Simulation summary

According to r2SCAN+rVV10, CrICl [Pmmn] has an energy of formation of -1.0 eV/atom.
According to r2SCAN+rVV10, BaLiSb [P6_3/mmc] has a net moment of 0.0 μB/atom.
According to r²SCAN, Ca7Ag24BeF48 [Cm] (remark: the magnetic order is undecided) has a largest atomic moment of 0.48 μB, a magnetisation of 0.08 T and a lead of parallel spins over the best other order of -1 meV per magnetic atom.
At the HSE level, WSn15Ti8O48 [Cmm2] shows a volume of 11 Å³/atom.
At the r2SCAN+rVV10 level, PtSr3BO2N(001) surface [P4/nmm] shows a surface energy of 0.8 J/m2.
At the r²SCAN level, ReW5Al4N12 [Amm2] (rich: N) shows a surface energy of the lowest termination of the easiest face at the N-rich limit of 1.37 J/m² and a work function of the lowest termination of the easiest face at the N-rich limit of 4.77 eV.
According to r²SCAN, the (11-22) surface of Ta4Rh3 [P6/mmm] has a surface energy of 2.6 J/m2.
At the r2SCAN+rVV10 level, Nd4PoTe5 [Pmc21] shows a bulk modulus of 54 GPa.